First-principles data

[HSE06 hybrid DFT] CsKRb3F5 (Cm): calculated band gap = 7.60 eV
[LDA (VWN)] MgSbO2F (P2_1/m), +1% uniaxial strain along [001]: calculated band gap = 3.35 eV
[PBEsol0] stannite-type ZnCu2GeSe4: calculated band gap = 1.57 eV; vs experimental value: ZnCu2GeSe4 (phase not stated): band gap 1.63 eV (direct)
[HSE06 hybrid DFT] Sc2P (P4/nmm): calculated band gap = 0.00 eV